According to rev-vdW-DF2, an ordered monolayer of the aminosilane C10H17NSi (O-H* + R-SiMe2(NMe2) → O-SiMe2R* + HNMe2, R = phenyl) on Si(111), with one OH on each top Si atom (2.23 molecules/nm², 2 per cell) has an avg. no. of bonds to substrate of 1 per molecule and a mean bonding distance between silicon in the molecule and oxygen in the surface of 1.67 Å.
According to rev-vdW-DF2, an ordered monolayer of the thiol C6HF5S (R-SH → RS* + H*, R = pentafluorophenyl, H* on a surface anion) on unpassivated (110) face of rutile-structured SnO2 (2.33 molecules/nm², 1 per cell) (remark: sensitive to the slab's thickness) has an avg. no. of bonds to substrate of 1 per molecule and a bond distance between the adsorbate S and the surface Sn of 2.52 Å.
According to rev-vdW-DF2, an ordered monolayer of the phosphonic acid C2H7O3P (R-PO(OH)2 → RPO3H* + ½ H2, R = ethyl) on bare Ta(110) (4.35 molecules per nm², 1 per cell) has an avg. no. of bonds to substrate of 2 per molecule and a mean bonding distance between oxygen in the molecule and tantalum in the surface of 2.13 Å.
According to rev-vdW-DF2, an ordered monolayer of the carboxylic acid C7H6O2 (R-COOH → RCOO* + ½ H2, R = phenyl) on bare Ti(0001) substrate (4.49 molecules/nm², 2 per cell) (remark: r2SCAN+rVV10's magnetism here may be an artefact; a carboxylate has bent over, and binds through its carbon too; without spin, though the layer may be magnetic) has an avg. no. of bonds to substrate of 9 per molecule, a mean bonding distance between oxygen in the molecule and titanium in the surface of 2.12 Å and a mean bonding distance between carbon in the molecule and titanium in the surface of 2.39 Å.